Simulation summary

HSE06 gives tetragonal Al2SiS (No. 122) a volume per atom of 22 Å³ per atom.

MACE-MPA-0 (machine-learned potential) gives a V_Li[0] center in rhombohedral LiScPb2O6 (No. 146) (40-atom host supercell, chemical potentials taken from the elemental phases) a defect formation energy of 4.4 eV.

PBEsol gives a slab cut parallel to the (001) plane of Ti3In (film thickness ca. 10 Å, Miller–Bravais indices {10-10} in the underlying hexagonal lattice) a work function of 4.1 eV.

HSE06 predicts that an In_Sn center in tetragonal Pd5SnP (No. 123) (1 out of 4) has an energy of substitution of -0.3 eV.

rev-vdW-DF2 gives rhombohedral PtS2 (platinum disulfide) (No. 166) a hole effective mass mh* harmonically averaged over directions of 1.490 m₀.

SOGGA gives a slab cut parallel to the (11-20) plane of RbTeF6 (film thickness ~8 Å, plane indexed on the ordered lattice, Br replacing the outermost F atoms) a work function of 6.8 eV.

LDA predicts that a Hf_Ca center in orthorhombic Ca2In8Sn (No. 65) (1 out of 6) (remark: doubtful: it includes the strain energy of another functional's geometry) has an energy of substitution of 1.3 eV.

r2SCAN predicts that a Hf_i[0] center in rhombohedral Y5Hf3N8 (No. 166) (32-atom supercell) has a density of states within about 0.4 eV of the Fermi energy of 0.209 states/eV per atom.

r2SCAN predicts that a neutral Rb vacancy (9-fold site) in Rb2PdSSe (Cmc21) (30-atom cell) has an avg. 1NN radial relaxation around the defect (+ outward, − inward) of -0.040 angstrom and a largest host-atom relaxation distance of 0.335 angstrom.

r2SCAN predicts that an Al_Ga center (site 3 of 3) in monoclinic FeIr6Ga5 (No. 12) (1 out of 10) has a density of states within about 0.4 eV of the Fermi energy of 0.459 states/eV per atom, a spin polarization around the Fermi energy of -20.57 %, a total magnetization of the cell of 8.88 Bohr magnetons and a maximum spin magnetic moment on a single atom of 3.393 Bohr magnetons.

r²SCAN+SOC gives Ir2ZnAl (Fm-3m) a volume per atom of 13 Å³ per atom.

PBEsol predicts that trigonal Pt2ZnGa2 (No. 164) has an elastic tensor component C33 of 262.3 GPa, an elastic tensor component C44 of 47.96 GPa and a VRH Poisson's ratio of 0.358.

r²SCAN+SOC predicts that a Pt_Ru center in rhombohedral VRuCoSi3 (No. 160) (1 out of 4) has an energy of substitution of -0.8 eV.

HSE06 predicts that a (100) slab of tetragonal BaMg2PtAu (No. 107) (t_film = 6.6 Å) (remark: doubtful: it includes the strain energy of another functional's geometry) has a surface energy of 0.8 J/m^2.

r2SCAN predicts that FeCu2Al4 (I4/mmm) has a lattice parameter along the a axis of 4.056 angstrom and a length of lattice vector c of 11.67 angstrom.

r²SCAN+D3(BJ) predicts that a V_Zn[0] center (site 3 of 4) in rhombohedral Mg2CdZn4O7 (No. 160) (42-atom supercell) has a total magnetization of the cell of 2 Bohr magnetons and a maximum spin magnetic moment on a single atom of 0.354 Bohr magnetons.

TM gives a (100) slab of orthorhombic MgPd2 (No. 62) (t_film = 10.9 Å) (remark: doubtful: it includes the strain energy of another functional's geometry) a surface energy of 1.8 J/m^2.

r2SCAN predicts that a (100) slab of monoclinic AgCu9 (No. 12) (t_film = 16.2 Å) has a surface energy of 1.8 J/m^2.

PBEsol predicts that a (001) slab of orthorhombic Bi2SSe2 (No. 62) (t_film = 17.3 Å) has an E_vac − E_VBM of 5.3 eV.

r2SCAN predicts that a neutral Sn vacancy (12-fold site) in LaRhSn5 (P4/mmm) (28-atom cell) has a density of states within about 0.4 eV of the Fermi energy of 0.448 states/eV per atom.

r2SCAN gives a Ni_Al center in tetragonal Pt2CuAl (No. 123) (1 out of 8) a lattice parameter along the a axis of 3.962 angstrom, a length of lattice vector c of 3.487 angstrom, an avg. dopant–NN distance (12 neighbors) of 2.683 angstrom and a ΔV_atom/V_atom of -0.519 %.

PET-MAD-S 1.6 (machine-learned potential) gives monoclinic Hf2Zr6SiCN4 (No. 5) a volume per atom of 15 Å³ per atom.

LDA predicts that a Sb_Pt center in alpha-diplatinum silicide (25% Sb-doped) has a density of states within about 0.4 eV of the Fermi energy of 0.406 states/eV per atom.

HSE06 gives AlB2P2As (I-4m2) a computed minimum direct band gap of 1.459 eV and a hole effective mass mh* harmonically averaged over directions of 0.296 m₀.